We ran PBEsol on MnCoFe6Pt2Ni6 in Cm and found that its lattice constant a is 10.13 Å, its lattice constant b is 5.055 Å, its lattice constant c is 8.787 Å, its density is 10.74 g/cm³, its mean distance to the nearest neighbour is 2.482 Å and its β of the conventional cell is 125.1 °.